Relaxed structures from a DFT study of these cases:
- C on O's site with added H near the interface of amorphous Al2O3 on amorphous In3GaZn2O8
- C on O's site near the interface of amorphous Al2O3 on amorphous In3GaZn2O8

They can include metastable forms and reference structures, such as a clean host or a free molecule. Learned potentials proposed many of the starting structures, and made any amorphous part.

A periodic cell (Al52CGa10HIn30O157Zn20, net moment 1 μB), relaxed in r2SCAN:
271
Lattice="11 0 0 0 11 0 0 0 26.1985" pbc="T T T"
O 7.542 9.47 0.245
O 0.332 10.062 0.211
In 8.23 3.514 0.404
In 2.549 3.743 0.646
O 5.536 7.155 0.614
Zn 6.949 0.235 0.824
Zn 3.599 0.338 0.782
O 9.223 5.18 0.998
Ga 5.723 5.265 1.045
In 3.466 7.455 1.105
In 9.398 9.111 1.083
O 5.968 3.189 1.152
O 1.318 7.731 1.16
O 3.847 5.218 1.413
In 0.086 6.029 1.42
Zn 0.041 2.414 1.636
O 9.173 2.238 1.711
O 3.268 9.672 1.738
O 3.283 2.038 1.908
Zn 1.335 9.722 1.963
O 1.032 3.975 2.269
O 5.845 0.11 2.425
O 9.442 7.489 2.4
O 0.858 0.787 2.571
O 8.846 10.529 2.563
O 6.527 5.637 2.741
Zn 8.458 5.727 2.708
In 5.318 2.117 2.794
O 3.943 7.266 3.164
Zn 4.121 5.198 3.418
Ga 10.311 0.093 3.522
Ga 2.333 1.548 3.471
Zn 8.863 2.741 3.533
O 0.568 6.515 3.605
O 0.233 9.44 3.623
In 4.286 9.467 3.564
O 7.153 1.978 3.925
O 9.439 4.516 4.009
Ga 10.192 7.736 4.111
In 7.264 10.715 4.147
O 4.707 3.536 4.193
O 6.154 8.937 4.208
O 3.568 0.395 4.258
In 0.644 4.442 4.314
Zn 2.309 7.131 4.281
O 10.041 1.522 4.598
In 6.417 6.898 4.553
O 2.648 5.298 4.812
O 1.768 2.589 4.88
O 8.54 7.146 4.999
O 2.931 8.739 5.197
Zn 1.166 9.504 5.374
O 8.867 10.188 5.546
In 6.311 2.897 5.612
O 6.857 5.013 5.658
O 10.846 8.106 5.887
Zn 4.322 0.51 6.036
O 6.361 0.512 5.979
In 8.961 5.008 6.06
In 3.137 3.904 6.186
O 5.125 6.921 6.222
O 0.111 4.868 6.302
In 9.163 1.065 6.473
Zn 1.167 1.615 6.52
O 4.513 2.385 6.592
O 8.122 2.972 6.732
In 8.886 8.432 6.825
O 1.151 10.686 6.85
Zn 0.388 6.588 7.067
In 3.881 8.264 7.089
Zn 5.86 5.499 7.287
O 10.6 2.064 7.485
O 9.362 6.451 7.648
O 4.314 10.293 7.574
O 2.119 2.853 7.731
O 1.776 7.796 7.85
O 7.154 8.744 7.927
O 4.162 4.732 8.03
In 6.438 10.771 7.993
Ga 0.921 9.508 8.216
O 8.364 0.567 8.377
In 3.996 2.548 8.675
In 7.763 2.799 8.828
O 10.162 9.192 8.775
O 5.944 1.726 8.904
O 6.814 4.857 8.887
In 0.37 3.069 9.087
Zn 8.622 5.628 9.239
O 4.391 8.014 9.183
O 9.421 3.883 9.688
Zn 2.238 7.562 9.796
In 6.552 8.146 9.843
O 1.817 9.665 9.834
In 3.971 10.081 9.848
O 3.307 1.032 9.907
In 4.763 5.27 9.99
In 9.262 0.134 10.192
O 6.094 10.183 10.178
O 10.889 1.354 10.325
O 1.811 3.898 10.332
Ga 10.11 8.11 10.325
O 8.476 7.226 10.4
Zn 1.562 0.503 10.614
O 0.483 6.973 10.598
O 4.595 3.304 10.683
O 7.924 1.721 10.842
Zn 5.911 1.664 10.902
O 3.167 6.391 11.02
O 5.98 6.51 11.118
Ga 2.958 2.968 11.542
O 9.808 9.548 11.53
In 9.158 3.053 11.817
In 1.365 5.435 11.825
O 3.761 9.534 12.005
Zn 7.811 6.455 12.146
O 2.091 1.509 12.206
In 4.472 7.477 12.297
O 10.818 4.066 12.358
O 7.886 4.587 12.592
O 5.345 1.212 12.671
O 6.255 8.521 12.707
Zn 5.567 10.325 12.749
O 2.901 4.283 12.817
O 9.912 1.532 13.222
Ga 9.911 8.968 13.302
Ga 0.762 1.555 13.448
O 8.705 7.569 13.521
In 2.528 9.505 13.702
O 0.618 8.431 13.774
O 0.83 5.743 13.97
O 3.409 7.554 14.031
Al 10.908 4.285 14.087
Ga 5.853 2.056 14.194
O 5.634 3.902 14.239
Al 7.483 4.238 14.274
Zn 3.821 4.524 14.378
C 1.231 0.023 14.506
O 7.646 2.446 14.489
In 7.114 8.487 14.606
O 0.92 2.975 14.652
O 6.346 10.439 14.667
O 9.419 9.94 14.845
O 9.408 4.522 14.978
Al 0.733 7.121 14.967
H 0.339 10.695 15.04
In 9.097 1.113 15.161
O 7.253 5.711 15.361
O 3.158 9.356 15.822
O 5.216 1.552 15.919
O 4.041 5.757 15.938
Al 8.957 5.963 15.943
O 10.193 7.255 15.887
Al 3.651 7.607 15.883
O 5.613 7.669 15.976
O 1.911 6.866 16.225
Al 6.134 0.05 16.283
O 2.995 3.511 16.261
Al 9.754 8.957 16.34
Al 1.203 2.634 16.384
Al 5.761 5.843 16.419
Al 1.922 10.444 16.42
O 10.377 2.072 16.616
O 8.068 8.473 16.642
Al 2.357 5.174 16.713
O 7.815 0.399 16.778
O 2.014 1.139 16.877
Al 4.527 2.858 16.947
O 0.304 9.676 16.988
O 0.648 4.278 17.053
O 5.732 4.163 17.228
Al 9.781 3.56 17.4
O 5.501 9.845 17.417
O 8.883 5.14 17.514
Al 6.532 8.271 17.511
O 8.041 2.868 17.835
O 3.852 7.728 17.907
O 6.619 6.398 17.981
Al 7.264 4.438 18.118
O 2.585 10.264 18.241
Al 7.904 1.212 18.342
Al 4.086 9.39 18.354
O 4.192 2.029 18.453
O 2.535 5.289 18.466
Al 2.531 1.159 18.743
Al 0.804 9.609 18.736
O 1.423 2.566 18.889
Al 2.696 6.947 18.98
Al 1.093 4.358 19.098
O 6.459 0.61 19.178
O 10.181 3.481 19.194
O 1.318 7.994 19.199
O 6.811 8.547 19.266
O 10.127 9.085 19.312
O 9.317 0.875 19.366
O 0.018 5.747 19.449
O 0.767 0.201 19.598
Al 10.87 1.85 19.577
Al 7.194 6.812 19.705
O 7.486 4.739 19.875
Al 10.641 7.426 19.932
Al 5.062 1.555 19.973
Al 9.415 5.031 19.971
O 8.904 6.803 20.055
O 4.508 9.372 20.15
Al 6.355 10.006 20.302
Al 9.452 10.358 20.289
O 3.34 0.894 20.413
O 3.407 6.784 20.58
O 1.802 4.332 20.932
O 5.907 6.401 20.877
O 5.89 2.847 20.971
O 7.942 10.228 21.091
O 0.393 1.905 21.32
Al 6.11 4.646 21.323
Al 4.803 7.776 21.313
O 5.545 0.378 21.398
Al 0.919 0.195 21.505
Al 3.768 10.492 21.497
O 9.82 4.631 21.649
O 0.129 7.422 21.643
O 2.048 9.833 21.562
Al 2.917 5.505 21.677
O 10.377 10.405 21.769
O 6.141 8.795 21.982
Al 1.34 3.103 22.109
O 4.338 4.576 22.217
Al 6.48 1.689 22.307
Al 1.674 8.16 22.409
Al 0.092 5.754 22.55
O 3.597 8.291 22.593
O 8.142 2.284 22.694
Al 7.523 9.578 22.676
O 7.156 4.854 22.831
O 1.867 6.314 22.841
O 2.735 2.408 23.01
Al 8.787 4.08 22.981
O 3.954 10.917 23.309
O 0.619 4.052 23.358
O 0.989 0.416 23.457
Al 4.113 3.396 23.519
O 8.94 8.891 23.494
Al 10.408 9.989 23.462
O 7.004 0.085 23.584
O 5.559 2.385 23.692
O 9.792 5.879 23.79
Al 2.625 0.861 23.899
O 0.71 8.805 23.873
O 4.965 6.434 24.069
Al 6.509 5.755 24.235
Al 4.106 7.904 24.22
Al 8.504 1.489 24.268
Al 9.206 7.367 24.439
Al 5.384 10.797 24.363
O 9.799 0.316 24.588
O 9.308 3.348 24.606
O 5.35 9.091 24.824
O 7.51 7.102 24.854
Al 0.031 3.853 24.983
O 3.975 3.382 25.3
Al 0.503 0.607 25.376
O 2.78 8.044 25.352
O 2.322 0.622 25.575
Al 5.654 2.579 25.599
O 6.551 4.594 25.57
Al 0.986 8.402 25.634
O 7.428 1.777 25.663
O 5.157 0.76 25.838
O 10.229 7.763 25.812
Al 6.513 8.207 25.836
O 0.428 2.332 25.872
O 0.991 4.958 25.973

A periodic cell (Al52CGa10HIn30O157Zn20, charge +2, net moment 1 μB), relaxed in r2SCAN:
271
Lattice="11 0 0 0 11 0 0 0 26.1985" pbc="T T T"
O 0.334 10.07 0.212
O 7.531 9.478 0.266
In 8.219 3.528 0.441
O 5.507 7.15 0.602
In 2.549 3.746 0.661
Zn 6.962 0.259 0.837
Zn 3.597 0.352 0.806
O 9.231 5.198 0.977
Ga 5.717 5.271 1.056
In 3.446 7.45 1.099
In 9.395 9.114 1.097
O 5.98 3.205 1.176
O 1.306 7.732 1.158
O 3.844 5.217 1.429
In 0.103 6.014 1.434
Zn 0.051 2.409 1.632
O 9.183 2.24 1.716
O 3.278 9.668 1.729
O 3.301 2.049 1.93
Zn 1.345 9.73 1.955
O 1.031 3.979 2.268
O 5.859 0.118 2.44
O 9.461 7.492 2.409
O 0.873 0.785 2.567
O 8.868 10.538 2.57
O 6.55 5.648 2.735
Zn 8.482 5.732 2.698
In 5.33 2.126 2.817
O 3.962 7.267 3.151
Zn 4.136 5.208 3.421
Ga 10.334 0.094 3.531
Ga 2.348 1.527 3.474
Zn 8.89 2.75 3.537
In 4.323 9.459 3.541
O 0.589 6.509 3.617
O 0.256 9.439 3.624
O 7.181 1.982 3.923
O 9.471 4.526 3.999
Ga 10.226 7.741 4.113
In 7.294 10.711 4.139
O 4.728 3.554 4.231
O 6.188 8.935 4.204
O 3.586 0.376 4.26
In 0.669 4.429 4.325
Zn 2.333 7.13 4.269
In 6.457 6.897 4.534
O 10.083 1.537 4.6
O 2.658 5.301 4.819
O 1.8 2.572 4.887
O 8.577 7.145 5.011
O 2.99 8.717 5.194
Zn 1.228 9.495 5.338
O 8.913 10.184 5.538
In 6.375 2.873 5.629
O 6.905 4.984 5.641
O 10.899 8.106 5.899
Zn 4.361 0.474 6.023
O 6.408 0.507 5.977
In 8.993 5.028 6.045
In 3.224 3.867 6.115
O 5.204 6.916 6.222
O 0.122 4.811 6.331
In 9.219 1.059 6.46
Zn 1.261 1.571 6.53
O 4.567 2.343 6.594
O 8.216 2.967 6.738
In 8.926 8.429 6.813
O 1.328 10.638 6.835
Zn 0.435 6.556 7.043
In 3.933 8.233 7.072
Zn 5.932 5.483 7.263
O 10.715 1.804 7.613
O 9.418 6.465 7.647
O 4.384 10.261 7.571
O 2.163 2.899 7.702
O 1.836 7.741 7.85
O 4.246 4.714 8.019
O 7.23 8.758 7.966
In 6.487 10.77 7.982
Ga 0.993 9.453 8.168
O 8.395 0.578 8.362
In 4.062 2.576 8.65
In 7.834 2.792 8.825
O 10.235 9.225 8.802
O 6.008 1.733 8.915
O 6.9 4.849 8.875
In 0.43 3.089 9.027
Zn 8.698 5.632 9.232
O 4.439 7.975 9.187
O 9.507 3.874 9.662
O 3.303 1.052 9.825
Zn 2.364 7.497 9.774
O 1.863 9.665 9.8
In 4.01 10.083 9.782
In 4.912 5.276 9.946
In 6.637 8.173 9.877
In 9.388 0.095 10.093
O 6.122 10.207 10.189
Ga 10.21 8.105 10.338
Zn 1.538 0.521 10.409
O 1.866 3.797 10.369
O 8.577 7.223 10.412
O 10.91 1.438 10.464
O 0.597 6.977 10.608
O 4.721 3.317 10.68
Zn 6.034 1.636 10.895
O 8.04 1.655 10.871
O 3.258 6.28 11.028
O 6.094 6.508 11.122
Ga 3.114 2.987 11.505
O 9.889 9.56 11.525
In 9.32 2.943 11.783
In 1.407 5.383 11.797
O 3.837 9.467 11.882
O 2.434 1.306 12.114
Zn 7.947 6.408 12.138
In 4.547 7.455 12.245
O 10.885 3.992 12.387
O 8.011 4.537 12.566
O 5.394 1.234 12.66
O 6.287 8.551 12.692
Zn 5.609 10.341 12.679
O 2.84 4.135 12.894
C 2.479 0.765 13.331
Ga 9.882 9.063 13.309
O 10.127 1.309 13.492
O 8.73 7.612 13.522
In 2.525 9.479 13.518
O 0.718 5.88 13.831
O 0.616 8.658 13.911
H 3.302 1.138 13.951
O 3.428 7.531 13.959
Ga 0.806 1.45 14.133
Al 10.888 4.367 14.082
Ga 5.89 2.07 14.2
O 5.687 3.919 14.184
Al 7.548 4.248 14.246
Zn 3.918 4.617 14.28
O 7.686 2.445 14.488
In 7.088 8.489 14.595
O 6.34 10.464 14.668
O 0.885 3.15 14.815
Al 0.692 7.185 14.93
O 9.382 9.955 14.889
O 9.389 4.578 14.989
In 9.038 1.086 15.285
O 7.222 5.729 15.348
O 2.915 9.372 15.625
Al 3.583 7.612 15.811
O 1.482 0.952 15.901
O 5.197 1.583 15.939
O 4.001 5.711 15.908
O 10.177 7.27 15.896
Al 8.912 6.004 15.964
O 5.533 7.67 15.961
O 1.885 6.829 16.145
Al 6.105 0.068 16.28
Al 9.691 8.945 16.329
O 2.917 3.417 16.449
Al 5.726 5.836 16.402
Al 1.803 10.373 16.468
Al 1.135 2.647 16.565
O 8.015 8.429 16.638
O 10.286 2.112 16.718
Al 2.329 5.148 16.701
O 7.764 0.396 16.847
Al 4.495 2.839 17.034
O 0.229 9.677 17.026
O 0.578 4.351 17.133
O 5.686 4.159 17.247
Al 9.716 3.611 17.442
O 5.447 9.857 17.374
O 8.816 5.172 17.537
Al 6.463 8.275 17.5
O 3.691 7.873 17.826
O 8.001 2.891 17.92
O 6.535 6.408 17.984
Al 7.203 4.458 18.149
O 2.646 10.562 18.064
Al 7.858 1.227 18.399
O 2.481 5.36 18.449
Al 4.048 9.493 18.355
O 1.373 2.385 18.534
O 4.144 1.99 18.551
Al 0.616 9.626 18.783
Al 2.627 7.023 18.948
Al 2.546 1.141 19.034
Al 1.009 4.439 19.047
O 6.42 0.602 19.215
O 10.238 3.51 19.216
O 1.258 8.079 19.211
O 6.731 8.562 19.257
O 9.301 0.876 19.391
O 10.013 9.121 19.377
Al 10.847 1.826 19.515
O 10.962 5.814 19.481
O 0.804 0.185 19.614
Al 7.13 6.832 19.711
O 7.453 4.761 19.893
Al 9.363 5.067 20
Al 10.55 7.465 19.991
Al 5.072 1.553 20.069
O 8.834 6.835 20.077
O 4.427 9.429 20.132
Al 6.299 10.002 20.335
Al 9.376 10.398 20.376
O 3.369 6.819 20.53
O 3.304 0.932 20.605
O 1.806 4.272 20.818
O 5.859 6.4 20.879
O 5.907 2.84 21.015
O 7.876 10.238 21.139
O 0.453 1.931 21.222
Al 6.085 4.65 21.349
Al 4.754 7.761 21.312
O 5.517 0.368 21.442
Al 0.902 0.225 21.597
Al 2.885 5.491 21.583
O 1.996 9.836 21.587
Al 3.738 10.44 21.609
O 9.783 4.655 21.657
O 0.045 7.474 21.686
O 10.337 10.469 21.819
O 6.078 8.801 21.951
Al 1.339 3.124 22.095
O 4.307 4.591 22.172
Al 6.48 1.669 22.379
Al 1.626 8.182 22.416
Al 0.041 5.777 22.561
O 3.572 8.335 22.584
O 8.144 2.29 22.724
O 1.832 6.312 22.742
Al 7.437 9.576 22.717
O 7.132 4.87 22.844
O 2.734 2.486 23.027
Al 8.765 4.107 23.007
O 0.59 4.074 23.329
O 3.926 10.94 23.373
O 1.012 0.521 23.453
Al 4.115 3.461 23.535
O 8.869 8.877 23.501
Al 10.318 9.959 23.493
O 6.941 0.086 23.6
O 5.547 2.429 23.714
O 9.75 5.877 23.804
Al 2.638 0.955 23.939
O 0.68 8.845 23.879
O 4.931 6.433 24.023
Al 4.088 7.911 24.216
Al 8.562 1.564 24.314
Al 6.476 5.765 24.25
Al 5.355 10.807 24.421
Al 9.162 7.359 24.465
O 9.799 0.318 24.596
O 9.312 3.36 24.618
O 5.34 9.088 24.827
O 7.472 7.104 24.877
Al 0.04 3.863 24.981
O 3.968 3.407 25.316
O 2.752 8.035 25.332
Al 0.509 0.612 25.376
O 2.32 0.653 25.601
Al 5.655 2.61 25.613
O 6.528 4.593 25.574
Al 0.967 8.416 25.64
O 7.435 1.795 25.675
O 10.209 7.787 25.802
O 5.157 0.79 25.873
O 0.417 2.339 25.863
Al 6.496 8.221 25.865
O 1.004 4.966 25.964

A periodic cell (Al52CGa10HIn30O157Zn20, charge -1), relaxed in r2SCAN:
271
Lattice="11 0 0 0 11 0 0 0 26.1985" pbc="T T T"
O 0.358 10.136 0.189
In 8.327 3.501 0.272
O 7.53 9.459 0.265
In 2.546 3.772 0.605
Zn 3.563 0.37 0.724
O 5.604 7.13 0.705
Zn 6.85 0.209 0.775
Ga 5.756 5.233 1.042
O 9.258 5.174 1.008
O 5.966 3.179 1.14
In 3.498 7.456 1.075
In 9.397 9.148 1.102
O 1.333 7.788 1.188
O 3.869 5.215 1.424
In 0.1 6.08 1.387
Zn 0.059 2.452 1.542
O 9.19 2.252 1.676
O 3.293 9.713 1.715
O 3.316 2.045 1.91
Zn 1.352 9.747 1.936
O 1.054 3.984 2.251
O 9.439 7.51 2.436
O 5.866 0.106 2.458
O 0.881 0.82 2.547
O 8.889 10.53 2.61
Zn 8.483 5.704 2.695
In 5.348 2.131 2.79
O 6.547 5.592 2.785
O 3.952 7.301 3.148
Zn 4.157 5.207 3.403
Ga 10.376 0.12 3.508
Ga 2.366 1.542 3.453
Zn 8.891 2.743 3.489
In 4.328 9.476 3.527
O 0.593 6.527 3.611
O 0.287 9.465 3.659
O 7.182 1.981 3.93
O 9.472 4.507 4.023
Ga 10.229 7.75 4.124
O 4.733 3.54 4.225
O 6.184 8.941 4.233
In 7.319 10.707 4.152
O 3.571 0.37 4.288
In 0.678 4.447 4.292
Zn 2.336 7.141 4.266
In 6.478 6.896 4.549
O 10.044 1.519 4.6
O 2.687 5.302 4.809
O 1.804 2.576 4.873
O 8.592 7.141 5.05
O 2.977 8.719 5.239
Zn 1.22 9.508 5.406
In 6.38 2.901 5.622
O 8.892 10.163 5.614
O 6.924 5 5.673
O 10.903 8.099 5.921
Zn 4.42 0.48 6.023
O 6.455 0.507 6.011
In 3.216 3.855 6.12
In 9.022 5.003 6.077
O 5.21 6.915 6.235
O 0.163 4.87 6.298
In 9.196 1.057 6.481
Zn 1.238 1.58 6.512
O 4.591 2.349 6.596
O 8.172 2.973 6.781
In 8.947 8.399 6.856
O 1.182 10.657 6.918
Zn 0.457 6.574 7.081
In 3.932 8.227 7.097
Zn 5.947 5.494 7.297
O 10.656 2.082 7.43
O 4.431 10.268 7.578
O 2.195 2.836 7.709
O 9.432 6.43 7.708
O 1.807 7.759 7.95
O 4.247 4.705 8.017
O 7.252 8.721 7.997
In 6.564 10.765 8.017
Ga 0.944 9.474 8.282
O 8.467 0.586 8.437
In 4.078 2.544 8.662
O 6.035 1.73 8.944
In 7.863 2.822 8.88
O 6.904 4.887 8.92
O 10.219 9.158 8.929
In 0.424 3.025 9.043
O 4.484 7.972 9.173
Zn 8.71 5.65 9.327
O 9.54 3.908 9.781
In 4.078 10.103 9.761
O 3.373 1.046 9.91
Zn 2.346 7.637 9.903
In 6.661 8.082 9.895
O 1.918 9.675 9.857
In 4.816 5.299 9.96
O 6.233 10.133 10.199
In 9.321 0.177 10.285
O 10.991 1.342 10.315
O 1.827 3.816 10.337
Ga 10.14 8.165 10.535
Zn 1.649 0.497 10.65
O 8.572 7.177 10.604
O 4.642 3.34 10.681
O 8.026 1.803 10.901
Zn 6.016 1.851 10.951
O 3.239 6.363 11.042
O 0.61 7.161 10.969
O 6.042 6.461 11.162
Ga 3.042 2.914 11.553
In 1.438 5.335 11.74
O 9.844 9.639 11.687
O 3.991 9.431 11.818
In 9.256 3.142 11.959
O 2.192 1.471 12.269
Zn 5.871 10.261 12.315
Zn 7.825 6.4 12.39
In 4.609 7.428 12.353
O 5.348 1.052 12.533
O 10.788 4.404 12.618
O 7.77 4.461 12.643
H 0.502 7.55 12.678
O 6.482 8.5 12.668
O 2.852 4.243 12.806
O 10.005 1.574 13.253
In 2.814 9.748 13.478
Ga 10.556 9.694 13.456
Ga 0.872 1.411 13.563
O 0.285 7.874 13.581
O 3.422 7.779 13.959
O 5.375 3.503 14.068
O 8.401 6.987 14.128
Ga 5.821 1.652 14.201
Al 7.08 4.007 14.205
C 1.073 10.614 14.189
O 7.576 2.303 14.43
Al 0.05 4.201 14.351
Zn 3.64 4.197 14.486
In 7.232 8.657 14.616
O 1.209 5.441 14.739
O 6.319 10.612 14.654
O 0.966 2.775 14.777
O 9.288 9.89 14.825
Al 0.635 7.036 15.14
In 9.134 1.18 15.229
O 9.549 4.396 15.23
O 7.013 5.275 15.442
Al 8.757 5.987 15.68
O 3.919 5.769 15.773
Al 3.625 7.621 15.769
O 5.579 7.658 15.859
O 3.152 9.526 15.926
O 5.194 1.535 16.018
O 10.138 7.262 16.01
Al 1.582 10.482 16.072
Al 6.211 0.112 16.348
O 2.931 3.504 16.305
O 1.919 7.184 16.288
Al 5.599 5.816 16.417
Al 9.655 8.941 16.393
Al 2.181 5.277 16.517
Al 1.191 2.59 16.613
O 10.341 2.082 16.725
O 7.953 8.574 16.676
O 7.881 0.429 16.815
O 1.965 1.008 16.829
Al 4.449 2.846 17.008
O 0.193 9.728 16.964
O 0.583 4.325 17.073
Al 9.716 3.751 17.205
O 5.542 4.197 17.347
O 8.772 5.294 17.438
O 5.508 9.891 17.359
Al 6.391 8.256 17.487
Al 3.835 9.519 17.585
O 7.964 2.956 17.709
O 3.926 7.794 17.794
O 6.499 6.432 17.937
Al 7.205 4.53 18.025
Al 7.896 1.34 18.329
O 2.47 5.411 18.303
O 2.573 10.248 18.45
O 4.069 1.98 18.47
O 1.359 2.571 18.686
Al 0.802 9.647 18.707
Al 2.442 1.071 18.761
Al 2.727 7.05 18.875
Al 1.085 4.427 18.992
O 6.409 0.704 19.099
O 10.091 3.538 19.112
O 1.268 8 19.125
O 6.782 8.588 19.21
O 10.109 9.143 19.309
O 9.219 0.928 19.433
O 0.709 0.273 19.54
Al 10.787 1.917 19.487
O 0.012 5.752 19.532
Al 7.171 6.863 19.641
O 7.445 4.783 19.815
Al 9.369 5.058 19.934
Al 10.622 7.462 19.899
Al 4.969 1.601 19.97
O 8.88 6.843 19.996
Al 6.291 10.114 20.101
Al 9.349 10.362 20.293
O 4.639 9.387 20.403
O 3.264 0.945 20.492
O 3.424 6.839 20.483
O 1.897 4.282 20.775
O 5.904 6.462 20.829
O 5.821 2.945 20.899
O 7.816 10.081 21.067
O 0.387 1.973 21.227
Al 6.084 4.735 21.252
Al 0.874 0.246 21.445
O 5.581 0.483 21.379
Al 4.814 7.832 21.355
Al 2.911 5.537 21.529
O 1.983 9.846 21.54
Al 3.711 10.484 21.473
O 0.058 7.504 21.629
O 9.697 4.694 21.671
O 10.302 10.495 21.752
Al 1.393 3.13 22.013
Al 6.378 1.834 22.218
O 4.329 4.669 22.189
Al 1.648 8.165 22.374
Al 0.062 5.795 22.486
O 6.102 8.495 22.451
O 3.521 8.23 22.627
O 8.078 2.176 22.689
O 1.832 6.304 22.682
Al 7.485 9.434 22.677
O 7.118 4.828 22.799
Al 8.686 3.921 22.896
O 2.768 2.465 22.975
O 0.646 4.081 23.238
O 3.942 10.906 23.289
O 0.984 0.483 23.407
Al 10.408 9.975 23.417
Al 4.103 3.501 23.508
O 8.971 8.861 23.479
O 5.547 2.457 23.665
O 7.011 10.929 23.672
Al 2.631 0.916 23.843
O 10.075 5.984 23.936
O 0.723 8.835 23.872
Al 8.296 1.172 24.194
Al 6.525 5.747 24.228
Al 4.104 7.856 24.219
O 4.938 6.358 24.252
Al 5.345 10.702 24.358
O 9.285 3.544 24.536
Al 9.258 7.385 24.474
O 9.778 0.286 24.55
Al 10.996 4.068 24.854
O 7.551 7.074 24.875
O 5.245 9.063 24.989
Al 0.474 0.7 25.297
O 3.983 3.417 25.293
O 2.759 7.998 25.354
O 2.304 0.739 25.53
O 7.426 1.757 25.626
Al 5.661 2.605 25.57
O 6.589 4.564 25.563
Al 0.995 8.452 25.633
O 5.15 0.763 25.795
O 0.362 2.443 25.775
O 10.235 7.827 25.875
Al 6.515 8.17 25.851
O 1.033 5.026 25.951
